Relaxed structures from a DFT study of Cr on Ta's site at the 1/2⟨111⟩ 71° mixed dislocation in Ta (Im-3m)

They can include metastable forms and reference structures, such as a clean host or a free molecule. Learned potentials proposed many of the starting structures, and made any amorphous part.

The defect in the dipole's cell (CrTa413), relaxed in PBEsol with the first 231 atoms held:
414
Lattice="30.8487 0 -0.4737 1.2608 27.9065 0.4453 0 0 8.5265" pbc="T T T"
Ta 14.874 15.332 0.028
Ta 7.152 10.682 0.148
Ta 10.999 13.112 0.087
Ta 7.092 15.407 0.147
Ta 19.155 22.257 0.098
Ta 10.897 8.396 0.165
Ta 3.28 12.8 0.208
Ta 23.549 24.294 0.231
Ta 4.018 3.467 0.433
Ta 8.194 5.916 0.442
Ta 27.9 21.998 0.473
Ta 8.321 1.388 0.553
Ta 12.544 3.618 0.685
Ta 25.194 19.517 0.75
Ta 13.573 13.009 0.996
Ta 13.613 17.757 0.997
Ta 17.624 19.985 0.979
Ta 9.647 20.142 1.04
Ta 5.534 22.376 1.026
Ta 13.698 22.417 1.038
Ta 1.227 24.447 0.955
Ta 9.606 24.735 1.019
Ta 5.402 26.893 0.951
Ta 6.077 8.172 1.098
Ta 9.707 10.812 1.052
Ta 5.829 12.969 1.112
Ta 9.69 15.467 1.05
Ta 5.74 17.719 1.105
Ta 21.946 22.139 1.067
Ta 17.883 24.565 1.094
Ta 13.751 26.983 1.077
Ta 1.963 15.114 1.179
Ta 1.703 19.909 1.154
Ta 26.382 24.253 1.28
Ta 2.677 1.157 1.415
Ta 6.875 3.611 1.431
Ta 30.835 22.162 1.491
Ta 11.108 1.388 1.567
Ta 11.217 5.923 1.664
Ta 31.465 17.425 1.678
Ta 27.564 19.526 1.82
Ta 8.526 8.387 1.937
Ta 16.213 17.662 1.913
Ta 20.225 19.872 1.871
Ta 4.061 24.584 1.924
Ta 8.203 26.988 1.936
Ta 12.26 10.707 1.957
Ta 8.401 13.1 2.016
Ta 12.291 15.434 1.957
Ta 8.356 17.796 2.011
Ta 4.319 20.026 2.043
Ta 12.322 20.127 1.968
Ta 16.417 22.349 1.992
Ta 8.263 22.433 1.974
Ta 12.353 24.729 1.994
Ta 4.626 10.489 2.079
Ta 4.515 15.278 2.082
Ta 24.877 21.99 2.094
Ta 20.705 24.43 2.068
Ta 16.543 26.885 2.065
Ta 5.258 5.752 2.266
Ta 29.218 24.302 2.327
Ta 5.515 1.293 2.397
Ta 9.711 3.66 2.478
Ta 13.907 1.295 2.568
Ta 22.75 19.713 2.738
Ta 30.013 19.743 2.659
Ta 2.568 26.757 2.815
Ta 10.998 13.112 2.929
Ta 14.874 15.332 2.871
Ta 10.988 17.809 2.925
Ta 14.983 20.069 2.899
Ta 2.786 22.284 2.927
Ta 19.155 22.257 2.94
Ta 10.982 22.448 2.926
Ta 6.848 24.683 2.892
Ta 10.978 27.022 2.926
Ta 10.897 8.396 3.007
Ta 7.152 10.682 2.99
Ta 7.092 15.407 2.989
Ta 3.157 17.596 3.046
Ta 6.974 20.103 2.959
Ta 15.106 24.668 2.965
Ta 3.28 12.8 3.051
Ta 23.549 24.294 3.073
Ta 4.018 3.467 3.275
Ta 8.194 5.916 3.284
Ta 27.9 21.998 3.315
Ta 8.321 1.388 3.396
Ta 12.544 3.618 3.527
Ta 25.193 19.517 3.592
Ta 13.573 13.009 3.838
Ta 13.613 17.757 3.839
Ta 17.624 19.985 3.821
Ta 1.227 24.447 3.798
Ta 5.402 26.893 3.793
Ta 6.078 8.172 3.94
Ta 9.707 10.812 3.894
Ta 9.69 15.466 3.893
Ta 5.74 17.719 3.947
Ta 9.647 20.142 3.882
Ta 21.946 22.139 3.909
Ta 5.534 22.376 3.869
Ta 13.698 22.417 3.88
Ta 17.883 24.565 3.937
Ta 9.606 24.735 3.861
Ta 13.751 26.983 3.919
Ta 5.829 12.969 3.954
Ta 1.963 15.114 4.021
Ta 1.703 19.909 3.996
Ta 26.382 24.253 4.122
Ta 2.677 1.157 4.257
Ta 6.875 3.611 4.273
Ta 30.835 22.162 4.333
Ta 11.108 1.388 4.409
Ta 11.216 5.923 4.506
Ta 31.465 17.425 4.52
Ta 27.564 19.526 4.662
Ta 20.225 19.872 4.714
Ta 8.527 8.387 4.779
Ta 12.26 10.707 4.799
Ta 12.291 15.434 4.799
Ta 16.213 17.662 4.755
Ta 12.322 20.127 4.81
Ta 16.417 22.349 4.834
Ta 8.263 22.433 4.816
Ta 4.061 24.584 4.767
Ta 12.353 24.729 4.836
Ta 8.203 26.988 4.778
Ta 4.626 10.489 4.921
Ta 8.401 13.1 4.858
Ta 4.515 15.278 4.924
Ta 8.356 17.796 4.853
Ta 4.319 20.026 4.885
Ta 24.877 21.99 4.937
Ta 20.705 24.43 4.911
Ta 16.543 26.885 4.907
Ta 5.258 5.752 5.108
Ta 5.515 1.293 5.239
Ta 29.218 24.302 5.169
Ta 9.711 3.66 5.32
Ta 13.907 1.295 5.41
Ta 30.013 19.743 5.501
Ta 22.75 19.713 5.581
Ta 14.874 15.332 5.713
Ta 14.984 20.069 5.741
Ta 6.848 24.683 5.734
Ta 2.568 26.757 5.657
Ta 10.897 8.396 5.849
Ta 7.152 10.682 5.833
Ta 10.999 13.113 5.771
Ta 7.092 15.407 5.831
Ta 10.988 17.809 5.767
Ta 6.974 20.103 5.801
Ta 2.786 22.284 5.769
Ta 19.155 22.257 5.782
Ta 10.982 22.448 5.768
Ta 15.106 24.668 5.807
Ta 10.978 27.022 5.768
Ta 3.28 12.8 5.893
Ta 3.157 17.596 5.889
Ta 23.549 24.295 5.915
Ta 4.018 3.467 6.117
Ta 8.194 5.916 6.127
Ta 8.321 1.388 6.238
Ta 27.899 21.998 6.158
Ta 12.544 3.618 6.369
Ta 25.194 19.517 6.434
Ta 1.227 24.447 6.64
Ta 5.402 26.893 6.635
Ta 9.707 10.812 6.736
Ta 13.573 13.009 6.68
Ta 9.69 15.467 6.735
Ta 13.613 17.757 6.681
Ta 17.624 19.985 6.663
Ta 9.647 20.142 6.724
Ta 5.534 22.376 6.711
Ta 13.698 22.417 6.722
Ta 9.606 24.735 6.703
Ta 6.077 8.172 6.782
Ta 5.829 12.969 6.796
Ta 5.74 17.719 6.789
Ta 1.703 19.909 6.838
Ta 21.946 22.139 6.751
Ta 17.883 24.565 6.779
Ta 13.751 26.983 6.761
Ta 1.963 15.114 6.864
Ta 26.382 24.253 6.964
Ta 2.677 1.157 7.099
Ta 6.875 3.611 7.115
Ta 30.835 22.162 7.175
Ta 11.108 1.388 7.251
Ta 11.217 5.923 7.347
Ta 31.465 17.425 7.362
Ta 27.564 19.526 7.504
Ta 8.527 8.387 7.621
Ta 12.26 10.707 7.641
Ta 12.291 15.434 7.642
Ta 16.213 17.662 7.598
Ta 20.225 19.872 7.555
Ta 4.061 24.584 7.609
Ta 8.203 26.988 7.62
Ta 8.401 13.1 7.7
Ta 8.356 17.796 7.695
Ta 4.319 20.026 7.727
Ta 12.322 20.127 7.653
Ta 16.417 22.349 7.676
Ta 8.263 22.433 7.659
Ta 12.353 24.729 7.678
Ta 16.543 26.885 7.75
Ta 4.626 10.49 7.763
Ta 4.515 15.278 7.767
Ta 24.877 21.99 7.778
Ta 20.705 24.43 7.752
Ta 5.258 5.752 7.95
Ta 29.218 24.303 8.01
Ta 5.515 1.293 8.081
Ta 9.712 3.66 8.162
Ta 13.907 1.295 8.252
Ta 30.014 19.743 8.343
Ta 22.751 19.713 8.422
Ta 2.568 26.757 8.5
Ta 10.988 17.809 8.61
Ta 6.974 20.103 8.643
Ta 14.983 20.069 8.584
Ta 2.786 22.284 8.612
Ta 10.982 22.448 8.611
Ta 6.848 24.683 8.577
Ta 15.106 24.668 8.65
Ta 10.978 27.022 8.611
Ta 3.157 17.596 8.731
Ta 22.342 0.932 -0.167
Ta 18.214 3.349 -0.183
Ta 30.349 10.193 -0.195
Ta 30.261 14.942 -0.197
Ta 26.483 3.183 -0.099
Ta 22.405 5.508 -0.133
Ta 30.555 5.54 -0.116
Ta 26.429 7.771 -0.135
Ta 18.476 7.927 -0.058
Ta 22.487 10.14 -0.094
Ta 26.398 12.439 -0.131
Ta 22.52 14.898 -0.085
Ta 30.69 1.022 -0.035
Ta 14.783 10.531 0.033
Ta 18.662 12.71 -0.028
Ta 3.538 8.005 0.232
Ta 19.365 26.753 0.203
Ta 27.771 26.526 0.362
Ta 16.733 1.162 0.709
Ta 25.115 0.894 0.834
Ta 20.992 3.25 0.784
Ta 25.103 5.476 0.838
Ta 16.942 5.657 0.82
Ta 29.111 7.81 0.79
Ta 25.096 10.088 0.839
Ta 28.997 12.503 0.769
Ta 25.092 14.795 0.83
Ta 28.939 17.228 0.767
Ta 29.242 3.232 0.867
Ta 21.126 7.844 0.864
Ta 17.315 10.371 0.939
Ta 21.222 12.572 0.88
Ta 17.433 15.197 0.94
Ta 21.311 17.378 0.881
Ta 13.343 8.198 1.019
Ta 2.085 10.318 1.183
Ta 22.187 26.618 1.189
Ta 2.456 5.63 1.301
Ta 30.576 26.622 1.361
Ta 19.552 1.029 1.687
Ta 15.393 3.483 1.69
Ta 27.725 10.113 1.744
Ta 27.687 14.806 1.743
Ta 27.886 0.932 1.824
Ta 23.744 3.192 1.762
Ta 27.819 5.482 1.782
Ta 19.685 5.571 1.764
Ta 19.887 10.24 1.844
Ta 23.805 12.466 1.798
Ta 19.974 15.048 1.847
Ta 23.832 17.201 1.8
Ta 23.771 7.783 1.852
Ta 15.876 8.04 1.888
Ta 16.121 12.859 1.908
Ta 0.724 12.633 2.148
Ta 0.923 7.888 2.183
Ta 24.985 26.527 2.19
Ta 1.18 3.332 2.307
Ta 30.345 10.19 2.65
Ta 30.26 14.942 2.645
Ta 22.344 0.938 2.678
Ta 26.475 3.197 2.748
Ta 18.219 3.352 2.661
Ta 22.396 5.493 2.706
Ta 30.55 5.542 2.728
Ta 14.152 5.774 2.692
Ta 26.449 7.77 2.703
Ta 22.479 10.159 2.746
Ta 26.392 12.427 2.716
Ta 26.384 17.097 2.706
Ta 30.687 1.024 2.807
Ta 18.492 7.927 2.789
Ta 18.666 12.706 2.815
Ta 22.52 14.893 2.758
Ta 18.781 17.537 2.82
Ta 14.785 10.531 2.876
Ta 19.364 26.753 3.046
Ta 3.538 8.005 3.075
Ta 27.772 26.528 3.205
Ta 16.734 1.165 3.551
Ta 20.995 3.253 3.634
Ta 29.108 7.812 3.64
Ta 28.992 12.501 3.609
Ta 28.939 17.229 3.609
Ta 25.115 0.901 3.673
Ta 29.237 3.237 3.708
Ta 25.067 5.539 3.701
Ta 16.949 5.66 3.661
Ta 21.203 7.845 3.728
Ta 25.062 10.027 3.7
Ta 21.223 12.572 3.726
Ta 25.092 14.79 3.671
Ta 21.311 17.376 3.723
Ta 17.321 10.367 3.779
Ta 17.435 15.196 3.782
Ta 13.342 8.198 3.861
Ta 2.083 10.318 4.025
Ta 22.188 26.62 4.031
Ta 2.454 5.63 4.144
Ta 30.577 26.622 4.203
Ta 19.555 1.033 4.532
Ta 15.393 3.483 4.531
Ta 23.741 3.202 4.604
Ta 27.811 5.492 4.624
Ta 19.698 5.576 4.607
Cr 23.771 7.781 4.627
Ta 27.719 10.109 4.585
Ta 23.8 12.457 4.641
Ta 27.687 14.808 4.584
Ta 23.832 17.2 4.642
Ta 27.887 0.931 4.664
Ta 15.873 8.041 4.729
Ta 19.896 10.244 4.687
Ta 16.122 12.858 4.749
Ta 19.976 15.046 4.69
Ta 0.919 7.888 5.028
Ta 0.724 12.633 4.99
Ta 24.985 26.528 5.032
Ta 1.18 3.332 5.147
Ta 22.343 0.939 5.52
Ta 18.22 3.354 5.502
Ta 22.446 5.573 5.529
Ta 14.153 5.773 5.533
Ta 26.356 7.775 5.529
Ta 30.344 10.19 5.492
Ta 26.396 12.437 5.547
Ta 30.261 14.941 5.487
Ta 26.384 17.097 5.548
Ta 30.688 1.024 5.649
Ta 26.481 3.187 5.579
Ta 30.549 5.542 5.57
Ta 18.48 7.929 5.618
Ta 22.517 10.084 5.574
Ta 22.52 14.894 5.601
Ta 14.785 10.531 5.717
Ta 18.667 12.708 5.658
Ta 18.781 17.537 5.662
Ta 3.538 8.005 5.917
Ta 19.364 26.752 5.888
Ta 27.771 26.528 6.046
Ta 16.736 1.164 6.393
Ta 25.114 0.9 6.516
Ta 29.236 3.236 6.55
Ta 21.001 3.264 6.463
Ta 25.114 5.461 6.525
Ta 16.948 5.659 6.502
Ta 29.096 7.81 6.47
Ta 25.104 10.106 6.526
Ta 28.992 12.499 6.452
Ta 25.093 14.789 6.513
Ta 28.939 17.229 6.451
Ta 21.107 7.844 6.553
Ta 17.32 10.368 6.621
Ta 21.226 12.563 6.56
Ta 17.434 15.197 6.624
Ta 21.311 17.376 6.566
Ta 13.343 8.198 6.703
Ta 2.083 10.317 6.866
Ta 22.187 26.62 6.872
Ta 2.454 5.631 6.986
Ta 30.577 26.623 7.045
Ta 19.556 1.035 7.372
Ta 23.736 3.194 7.445
Ta 15.392 3.483 7.372
Ta 19.689 5.566 7.449
Ta 23.772 7.783 7.405
Ta 27.727 10.107 7.428
Ta 27.689 14.811 7.428
Ta 27.89 0.927 7.509
Ta 27.821 5.487 7.466
Ta 19.889 10.246 7.528
Ta 23.798 12.466 7.483
Ta 19.976 15.045 7.532
Ta 23.832 17.201 7.483
Ta 15.87 8.04 7.573
Ta 16.122 12.858 7.591
Ta 0.725 12.633 7.831
Ta 0.917 7.888 7.868
Ta 24.985 26.527 7.873
Ta 1.18 3.332 7.989
Ta 14.15 5.772 8.376
Ta 26.384 17.098 8.39
Ta 18.781 17.537 8.505

The defect in the perfect supercell (CrTa215), relaxed in PBEsol with the first 36 atoms held:
216
Lattice="21.4369 0 -0.9474 12.0583 20.8855 0 0 0 8.5265" pbc="T T T"
Ta 8.039 9.283 0
Ta 12.058 11.603 0
Ta 24.117 13.924 0
Ta 20.097 16.244 0
Ta 10.719 9.283 0.947
Ta 6.699 11.603 0.947
Ta 18.757 13.924 0.947
Ta 22.777 16.244 0.947
Ta 9.379 6.962 1.895
Ta 9.379 11.603 1.895
Ta 21.437 13.924 1.895
Ta 21.437 18.565 1.895
Ta 8.039 9.283 2.842
Ta 12.058 11.603 2.842
Ta 24.117 13.924 2.842
Ta 20.097 16.244 2.842
Ta 10.719 9.283 3.79
Ta 6.699 11.603 3.79
Ta 18.757 13.924 3.79
Ta 22.777 16.244 3.79
Ta 9.379 6.962 4.737
Ta 9.379 11.603 4.737
Ta 21.437 13.924 4.737
Ta 21.437 18.565 4.737
Ta 8.039 9.283 5.684
Ta 12.058 11.603 5.684
Ta 24.117 13.924 5.684
Ta 20.097 16.244 5.684
Ta 10.719 9.283 6.632
Ta 6.699 11.603 6.632
Ta 18.757 13.924 6.632
Ta 22.777 16.244 6.632
Ta 9.379 6.962 7.579
Ta 9.379 11.603 7.579
Ta 21.437 13.924 7.579
Ta 21.437 18.565 7.579
Ta 21.395 0.074 -0.92
Ta 25.45 6.957 -0.946
Ta 8.037 0.001 0
Ta 16.095 0.01 0.001
Ta 4.009 2.32 -0.001
Ta 12.064 2.321 0.002
Cr 20.097 2.32 0
Ta 8.037 4.641 0
Ta 16.096 4.632 0.001
Ta 24.099 4.631 -0.001
Ta 20.098 6.941 0
Ta 12.062 6.96 0
Ta 16.081 9.277 -0.002
Ta 24.113 9.276 0.002
Ta 20.098 11.599 0
Ta 8.04 13.927 -0.001
Ta 16.077 13.924 0
Ta 12.057 16.254 0.001
Ta 28.14 16.251 -0.002
Ta 16.071 18.57 0.001
Ta 24.12 18.567 0
Ta 32.156 18.586 0.001
Ta 2.663 0.01 0.947
Ta 10.721 0.001 0.948
Ta 18.801 0.076 0.919
Ta 6.694 2.321 0.946
Ta 14.749 2.321 0.948
Ta 22.693 2.32 0.921
Ta 10.721 4.641 0.948
Ta 18.8 4.568 0.919
Ta 6.696 6.96 0.947
Ta 14.745 6.957 0.946
Ta 22.772 6.952 0.947
Ta 18.759 9.274 0.946
Ta 14.738 11.603 0.947
Ta 22.776 11.6 0.948
Ta 10.718 13.928 0.947
Ta 26.797 13.925 0.947
Ta 14.735 16.25 0.949
Ta 30.816 16.254 0.946
Ta 18.754 18.567 0.948
Ta 26.803 18.571 0.946
Ta 5.351 0.004 1.894
Ta 13.406 0.005 1.896
Ta 9.379 2.321 1.895
Ta 17.414 2.32 1.907
Ta 5.351 4.637 1.894
Ta 13.406 4.638 1.897
Ta 21.438 4.643 1.904
Ta 17.428 6.944 1.883
Ta 25.449 6.956 1.896
Ta 5.356 9.28 1.896
Ta 13.401 9.28 1.893
Ta 21.436 9.273 1.896
Ta 17.418 11.601 1.894
Ta 25.456 11.602 1.896
Ta 13.397 13.927 1.896
Ta 17.415 16.248 1.895
Ta 25.459 16.247 1.893
Ta 13.393 18.574 1.895
Ta 29.486 18.584 1.883
Ta 8.036 0.001 2.841
Ta 16.088 0.004 2.843
Ta 3.999 2.32 2.831
Ta 12.059 2.321 2.846
Ta 20.097 2.321 2.778
Ta 8.037 4.64 2.841
Ta 16.089 4.638 2.842
Ta 24.109 4.632 2.841
Ta 12.061 6.96 2.841
Ta 20.095 6.951 2.841
Ta 16.082 9.277 2.84
Ta 24.116 9.281 2.846
Ta 20.097 11.6 2.841
Ta 8.039 13.927 2.841
Ta 16.077 13.925 2.842
Ta 12.057 16.254 2.844
Ta 28.14 16.251 2.84
Ta 16.071 18.57 2.844
Ta 24.12 18.567 2.841
Ta 32.153 18.576 2.843
Ta 12.059 20.883 2.853
Ta 2.672 0.009 3.789
Ta 10.719 0.001 3.79
Ta 18.765 0.015 3.782
Ta 6.692 2.321 3.787
Ta 14.744 2.32 3.796
Ta 22.762 2.32 3.781
Ta 10.719 4.641 3.79
Ta 18.765 4.628 3.78
Ta 6.697 6.96 3.789
Ta 14.741 6.96 3.787
Ta 22.773 6.956 3.796
Ta 18.758 9.28 3.786
Ta 14.739 11.602 3.788
Ta 22.776 11.601 3.79
Ta 10.718 13.928 3.789
Ta 26.798 13.926 3.789
Ta 14.737 16.246 3.794
Ta 30.816 16.248 3.786
Ta 18.755 18.567 3.788
Ta 26.799 18.567 3.786
Ta 5.357 0.001 4.734
Ta 13.4 0.001 4.74
Ta 21.43 0.014 4.746
Ta 9.379 2.321 4.737
Ta 17.433 2.321 4.745
Ta 5.357 4.64 4.734
Ta 13.401 4.64 4.74
Ta 21.43 4.627 4.745
Ta 17.421 6.957 4.731
Ta 5.358 9.281 4.738
Ta 13.399 9.281 4.736
Ta 21.438 9.279 4.74
Ta 17.418 11.602 4.736
Ta 25.455 11.601 4.738
Ta 13.397 13.925 4.738
Ta 17.416 16.246 4.738
Ta 25.458 16.246 4.736
Ta 13.395 18.57 4.743
Ta 29.48 18.571 4.731
Ta 8.039 0.001 5.684
Ta 16.086 0.009 5.686
Ta 4.014 2.321 5.678
Ta 12.066 2.321 5.687
Ta 20.097 2.321 5.748
Ta 8.039 4.641 5.684
Ta 16.086 4.633 5.685
Ta 24.106 4.638 5.684
Ta 4.017 6.959 5.688
Ta 12.061 6.96 5.686
Ta 20.101 6.951 5.684
Ta 16.079 9.281 5.68
Ta 24.113 9.276 5.687
Ta 20.098 11.6 5.685
Ta 8.04 13.926 5.684
Ta 16.076 13.925 5.685
Ta 12.058 16.247 5.688
Ta 28.137 16.246 5.681
Ta 16.075 18.567 5.688
Ta 24.119 18.567 5.685
Ta 32.158 18.577 5.685
Ta 2.67 0.003 6.631
Ta 10.721 0.002 6.633
Ta 18.757 -0.001 6.622
Ta 6.698 2.321 6.628
Ta 14.759 2.321 6.643
Ta 10.722 4.64 6.633
Ta 18.757 4.644 6.62
Ta 22.767 6.943 6.643
Ta 6.696 6.96 6.633
Ta 14.745 6.957 6.63
Ta 18.759 9.273 6.63
Ta 14.739 11.602 6.631
Ta 22.777 11.6 6.633
Ta 10.719 13.927 6.633
Ta 26.797 13.925 6.631
Ta 14.734 16.25 6.634
Ta 30.817 16.254 6.631
Ta 18.755 18.567 6.633
Ta 26.804 18.571 6.63
Ta 5.352 0.004 7.577
Ta 13.407 0.005 7.58
Ta 1.343 2.321 7.567
Ta 9.379 2.321 7.579
Ta 17.501 2.321 7.605
Ta 5.352 4.637 7.578
Ta 13.407 4.638 7.581
Ta 21.394 4.565 7.608
Ta 17.423 6.953 7.579
Ta 5.357 9.281 7.58
Ta 13.401 9.279 7.579
Ta 21.437 9.273 7.58
Ta 17.419 11.6 7.578
Ta 25.456 11.602 7.58
Ta 13.397 13.926 7.58
Ta 17.415 16.247 7.581
Ta 25.46 16.247 7.578
Ta 13.388 18.584 7.591
Ta 29.481 18.575 7.579
